First-principles data

1. Ba<sub>3</sub>Mg<sub>3</sub>AsP<sub>2</sub>H<sub>3</sub> [R3, rhombohedral]: PBE0 calculated smallest direct gap 3.661 eV
2. ScGaN<sub>2</sub> [Pmmn, orthorhombic]: HSE06 hybrid DFT calculated band gap 2.66 eV